ordered Ta0.5Nb0.5P(11-20) slab (P-6m2), t_film = 9.9 Å
functional: DFT (PBEsol)
near-Fermi-level density of states (DOS, window half-width ≈ 0.2 eV): 0.495 states/eV per atom

intermetallic TiMoNi4(110) slab (C2/m), t_film = 10.1 Å
functional: DFT (PBE)
near-Fermi-level density of states (DOS, window half-width ≈ 0.2 eV): 0.834 states/eV per atom

AuGa (Pnma), (010) surface, 5.6 Å film
functional: DFT (PBE)
remark: doubtful
near-Fermi-level density of states (DOS, window half-width ≈ 0.2 eV): 0.317 states/eV per atom

intermetallic Zr3Al, (111) surface slab, ~8 Å thick, outermost Al replaced by Tl
functional: DFT (PBE)
near-Fermi-level density of states (DOS, window half-width ≈ 0.2 eV): 1.692 states/eV per atom

HfZrCN (R3m)
functional: rev-vdW-DF2
near-Fermi-level density of states (DOS, window half-width ≈ 0.2 eV): 0.235 states/eV per atom
average Fermi velocity: 8.594 10⁵ m/s

NbMoS4 (C2/m), sheet, 1 layer
functional: r2SCAN+rVV10
near-Fermi-level density of states (DOS, window half-width ≈ 0.2 eV): 0.474 states/eV per atom

zirconium tantalum carbide ZrTa5C6 (C2/m), (100) face, t_film = 9.6 Å
functional: r2SCAN meta-GGA
near-Fermi-level density of states (DOS, window half-width ≈ 0.2 eV): 0.295 states/eV per atom

3R-NbS2 (R3m), 2D slab, 2 ML
functional: DFT-LDA
near-Fermi-level density of states (DOS, window half-width ≈ 0.2 eV): 0.915 states/eV per atom

intermetallic TiNbRu2(110) slab (P4/mmm), t_film = 8.6 Å
functional: DFT (PBE)
remark: doubtful
near-Fermi-level density of states (DOS, window half-width ≈ 0.2 eV): 0.768 states/eV per atom

α-MoSi2(001) slab, t_film = 15.6 Å
functional: DFT (PBE)
near-Fermi-level density of states (DOS, window half-width ≈ 0.2 eV): 0.245 states/eV per atom

intermetallic In4Sn(010) slab (C2/m), t_film = 3.6 Å
functional: DFT-LDA
remark: doubtful
near-Fermi-level density of states (DOS, window half-width ≈ 0.2 eV): 0.404 states/eV per atom

C40 TaSi2 (P6222), (0001) surface, 8.8 Å film
functional: DFT (PBE)
near-Fermi-level density of states (DOS, window half-width ≈ 0.2 eV): 0.774 states/eV per atom

intermetallic TaW2(001) slab (Fmmm), t_film = 20.2 Å
functional: DFT (PBE)
near-Fermi-level density of states (DOS, window half-width ≈ 0.2 eV): 0.537 states/eV per atom

intermetallic RuCoAl4(11-20) slab (R-3m), t_film = 6.1 Å
functional: DFT (PBE)
near-Fermi-level density of states (DOS, window half-width ≈ 0.2 eV): 0.518 states/eV per atom

Ba2GeSi (Amm2)
functional: AM05
near-Fermi-level density of states (DOS, window half-width ≈ 0.2 eV): 0.328 states/eV per atom

cobalt nickel boride CoNi3B2 (Fmm2), (110) face, t_film = 7.3 Å
functional: DFT (PBEsol)
near-Fermi-level density of states (DOS, window half-width ≈ 0.2 eV): 0.943 states/eV per atom
near-EF spin polarization: -33.31 %
largest local spin magnetic moment μ_spin: 1.097 μB

ordered W0.5Mo0.5Ge0.5Si1.5(110) slab (P4mm), t_film = 4.6 Å
functional: PW91
near-Fermi-level density of states (DOS, window half-width ≈ 0.2 eV): 0.743 states/eV per atom

intermetallic Ag2NiSn (P4/nmm)
functional: DFT (PBEsol)
near-Fermi-level density of states (DOS, window half-width ≈ 0.2 eV): 0.440 states/eV per atom

TiZr2N3 (P-3m1), (10-10) surface, 8.3 Å film
functional: DFT (PBE)
near-Fermi-level density of states (DOS, window half-width ≈ 0.2 eV): 0.562 states/eV per atom

titanium niobium germanide TiNbGe2 (Cmmm), (100) face, t_film = 5.4 Å
functional: DFT-LDA
near-Fermi-level density of states (DOS, window half-width ≈ 0.2 eV): 1.072 states/eV per atom

Ca2CuO2Cl2 (I4/mmm)
functional: DFT-LDA
near-Fermi-level density of states (DOS, window half-width ≈ 0.2 eV): 0.120 states/eV per atom

zirconium platinum silicide ZrPtSi2 (Pmc2_1), (010) face, t_film = 6.9 Å
functional: revPBE
near-Fermi-level density of states (DOS, window half-width ≈ 0.2 eV): 0.653 states/eV per atom

CrPAs(100) slab (C2/m), t_film = 7.3 Å
functional: DFT (PBE)
remark: doubtful
near-Fermi-level density of states (DOS, window half-width ≈ 0.2 eV): 0.706 states/eV per atom

ordered InP0.5As0.5, (11-20) surface slab, around 10 Å thick, {110} surface in the parent cubic setting, substitutional Ga on the outermost In sites
functional: DFT (PBEsol)
near-Fermi-level density of states (DOS, window half-width ≈ 0.2 eV): 0.561 states/eV per atom